DFT-LDA predicts that tetragonal (P42/nmc) Hf0.5Zr0.5O2 co-doped with La on 6.25% and Y on 6.25% of the cation sites, with compensating vacancies on 3.12% of the O sites (cell and ions relaxed to zero stress, single Hf14Zr14La2Y2O62 SQS cell) (remark: not checked against measurements) has a smallest pseudocubic lattice constant of 5.079 Å, a median of the three pseudocubic lattice parameters of 5.080 Å and a max(apc, bpc, cpc) of 5.099 Å. RPBE//rev-vdW-DF2 predicts that Ru(C2H5)(ad) + H(ad) → Ru(ad) + C2H6(ad) on Ru(0001) (remark: only an estimate, as no saddle converged) has an energy barrier measured from the isolated adsorbed reactants of 0.75 eV. r2SCAN (VASP) gives P_As at the (111) intrinsic stacking fault in GaAs (gallium(III) arsenide) [F-43m] (net charge 0 e) (remark: not checked against measurements) an E_seg at the site nearest the fault plane, negative for binding of 0.008 eV and an E_seg at the most stable site near the fault, negative for binding of 0.000 eV. LAK predicts that Hf2Zn [I4/mmm] (r2SCAN structure) has a ballistic conductance per unit area across the (001) plane of 0.373 ×10¹⁵ S/m², a ballistic conductance per unit area across the (100) plane of 0.637 ×10¹⁵ S/m², a ballistic conductance per unit area across the (110) plane of 0.645 ×10¹⁵ S/m², a ballistic conductance per unit area across the (101) plane of 0.625 ×10¹⁵ S/m² and a ballistic conductance per unit area across the (111) plane of 0.640 ×10¹⁵ S/m². DFT-LDA predicts that anatase-type TiO2 containing 2 interstitial H and 1 Ti-site Mg for every 8 formula units (lowest-energy configuration found, relaxed to zero stress, space group P1, parent anatase axes with a ≤ b, single domain at 0 K and constant strain) (remark: the same calculation in r2SCAN+rVV10 missed its lab check) has an average static dielectric constant of 37.8, a static dielectric tensor component εaa of 45.3, a static relative permittivity along the b axis of 46.4 and a static dielectric constant along c of 21.6. DD-PBE0 on r2SCAN+rVV10 geometries predicts that rock-salt MgO with 2 Be for Mg in 16 formula units (one quasi-random cell, (111) film clamped to the lattice of VN, space group P1) (remark: not checked against measurements) has a calculated band gap Eg of 8.13 eV. r2SCAN molecular dynamics predicts that the recoil ejection of Cl from the surface of Si(100)-(2×1), with one H on each dimer atom, then modified (H replaced by Cl: 0.8 per nm²) (kick along the outward normal to the Cl atom, which has 1 Cl-Si bond to the surface and is outermost, 1.18 nm² cell at 0 K, one trajectory after a recoil of 5.013 eV) has a height of the Cl atom above its initial position at 10.17 fs of 0.51 Å, a height of the Cl atom above its initial position at 22.44 fs of 1.04 Å, a height of the Cl atom above its initial position at 35.64 fs of 1.51 Å, a height of the Cl atom above its initial position at 53.24 fs of 2.01 Å and a height of the Cl atom above its initial position at 77.44 fs of 2.54 Å. harmonic transition-state theory on rev-vdW-DF2 gives cleavage of hydrogen from surface-bound CH3NH2, with CH2NH2 and H both staying adsorbed, on RuAl(100) terminated by aluminum (remark: this method missed its lab check on barriers) a log10(k_rev/s⁻¹) at 300 °C, per site at unit coverages of 0.6 and a log10 of the probability of reaction per surface impingement from the gas at 300 °C of -6.7. r2SCAN on r2SCAN+rVV10 geometries gives one Ar atom in amorphous AlN (at one cell's lowest site, centred 1.45 Å from the nearest atom of the undisturbed glass, closest contact Ar to Al 2.47 Å) (remark: not checked against measurements; a learned potential made the glass; bonds of the glass change; counted from a lower form of the glass) a solution energy E_sol (gas-phase reference, negative = bound) of 3.03 eV. scalar-relativistic r2SCAN predicts that an isolated neutral Zn–Ir atom pair (lowest state found, V(r)/(Z_1Z_2e²/4πε_0r)) (remark: not checked against measurements; lacks spin-orbit coupling, which matters here) has a screening function at r = 1.6 Å of 0.000469, a screening function at r = 1.8 Å of 0.000141, a screening function at r = 2 Å of -7.15e-06 and a screening function at r = 2.2 Å of -7.82e-05. LAK on r2SCAN geometries gives an In atom (bonded to 5 O and 1 H; to 5 O without the defect; 2.36 Å from the defect) at an O vacancy holding two H (charge 0; as two H on metals; the missing O was bonded to 3 In; nearest metals In at 2.0 Å, In at 2.4 Å, In at 2.5 Å, In at 2.6 Å and In at 3.1 Å) in amorphous multicomponent oxide with In, Ga and Zn cations in a mole ratio of 5:1:6 (remark: such values missed their lab check, which had only other elements; a learned potential made the glass; includes a lasting rearrangement of the glass) a ¹¹⁵In quadrupolar coupling constant C_Q of -259 MHz. r2SCAN ΔSCF on r2SCAN+rVV10 geometries gives a C atom (in C8H10O2Ru; bonded to 2 H, C and Ru; one of 2 alike) of the adsorbed product of the step Ru(dmbd)(CO)3 → Ru(dmbd)(CO)2* + CO (dmbd = 2,3-dimethylbutadiene) on hydroxylated α-Al2O3(0001) slab carrying 15.3 bridging OH groups per square nanometer of surface (coverage 0.73 × 10¹⁴ cm⁻²) (remark: not checked against measurements; the product may have lower forms) a core-level C 1s binding-energy shift (relative to C bonded to 2 H, C and Ru in gaseous Ru(dmbd)(CO)3) of -1.41 eV, an initial-state part of the C 1s shift (relative to C bonded to 2 H, C and Ru in gaseous Ru(dmbd)(CO)3) of -0.62 eV and a final-state (screening) part of the C 1s shift (relative to C bonded to 2 H, C and Ru in gaseous Ru(dmbd)(CO)3) of -0.79 eV.